Simulation summary

| compound | case | functional | remark | d$_⊥$ from the sheet mid-plane [Å] |
|---|---|---|---|---|
| one V atom on free-standing pristine monolayer 1T-PtSe2 | where it lands | r²SCAN+rVV10 | this method missed its lab check | 2.19 |